Simulation summary

r2SCAN+rVV10 predicts that the removal of one surface atom as GeCl4(g) on initially bare Si0.5Ge0.5(100), with buckled dimers (p(2×2)), after adsorbing 3.3 HCl per nm² (1.23 nm² cell) (remark: not checked against measurements; an upper bound; one random arrangement of the alloy) has an energy required for removal at the least strongly held site found, any ligands being taken from the surface of 8.05 eV. RPBE//r2SCAN+rVV10 gives the removal of one surface atom as GeH(g) on Ge(111) with one H bonded to every outermost Ge atom (1.25 nm² cell) (remark: not checked against measurements; an upper bound) an energy required for removal at the least strongly held site found, any ligands being taken from the surface of 4.20 eV. rev-vdW-DF2//r2SCAN+rVV10 gives the removal of one surface atom as H2O(g) on OH-terminated a-HfO2 (6.7 OH/nm² before exposure) after taking up 3.3 HF/nm² (1.20 nm² cell) (remark: not checked against measurements; a rebuilt layer, which a real surface needn't reach; an upper bound; one patch of a glass that a learned potential made) an energy required for removal at the least strongly held site found, any ligands being taken from the surface of 0.82 eV. HSE06//r2SCAN+rVV10 gives the removal of one surface atom as SiBr(g) on Br adsorbed on clean Si(100)-p(2×2) with tilted dimers, 5.1 atoms/nm² (1.18 nm² cell) (remark: not checked against measurements; an upper bound) an energy required for removal at the least strongly held site found, any ligands being taken from the surface of 5.86 eV. r2SCAN+rVV10 predicts that the removal of one surface atom as NH3(g) on previously adsorbate-free (10-10) face of AlN loaded with 4.3 HF per square nanometer (0.93 nm² cell) (remark: not checked against measurements; an upper bound) has an energy required for removal at the least strongly held site found, any ligands being taken from the surface of 6.66 eV. r2SCAN+rVV10 gives the removal of one surface atom as MoBr4(g) on initially clean Mo(110) after adsorption of 14.3 Br atoms per nm² (0.84 nm² cell) (remark: not checked against measurements; a rebuilt layer, which a real surface needn't reach; an upper bound) an energy required for removal at the least strongly held site found, any ligands being taken from the surface of -0.33 eV. RPBE//r2SCAN+rVV10 predicts that the removal of one surface atom as AlF3(g) on F-bearing a-Al2O3 in a rearranged geometry after 1:2 exchange of O for F at 3.6 O sites/nm² (1.11 nm² cell) (remark: not checked against measurements; a rebuilt layer, which a real surface needn't reach; an upper bound; one patch of a glass that a learned potential made) has an energy required for removal at the least strongly held site found, any ligands being taken from the surface of 1.76 eV. HSE06//r2SCAN+rVV10 gives the removal of one surface atom as ZrF4(g) on reconstruction of the F-bearing fluorinated (-111) facet of m-ZrO2, with 1.5 O removed per nm² and 2 F put in place of each (1.33 nm² cell) (remark: not checked against measurements; a rebuilt layer, which a real surface needn't reach; an upper bound) an energy required for removal at the least strongly held site found, any ligands being taken from the surface of 1.58 eV. r2SCAN+rVV10 predicts that the removal of one surface atom as IrF(g) on initially bare Ir(111), after adsorbing 3.9 F per nm² (0.76 nm² cell) (remark: not checked against measurements; an upper bound) has an energy required for removal at the least strongly held site found, any ligands being taken from the surface of 8.33 eV. rev-vdW-DF2//r2SCAN+rVV10 gives the removal of one surface atom as Al(g) on initially clean Al(100) after adsorption of 6.3 H atoms per nm² (1.27 nm² cell) (remark: not checked against measurements; an upper bound) an energy required for removal at the least strongly held site found, any ligands being taken from the surface of 3.85 eV. RPBE//r2SCAN+rVV10 gives the removal of one surface atom as InCl3(g) on hydroxylated bixbyite In2O3(111), with 3.4 bridging OH per nm², after replacing 2.3 OH per nm² by Cl (1.78 nm² cell) (remark: not checked against measurements; an upper bound) an energy required for removal at the least strongly held site found, any ligands being taken from the surface of 5.67 eV. HSE06//r2SCAN+rVV10 gives the removal of one surface atom as GaF3(g) on structurally rearranged OH-functionalized amorphous InGaZnO4 surface following OH-to-F ligand exchange at 6.9 nm⁻² (1.16 nm² cell) (remark: not checked against measurements; an upper bound; one patch of a glass that a learned potential made) an energy required for removal at the least strongly held site found, any ligands being taken from the surface of 5.58 eV.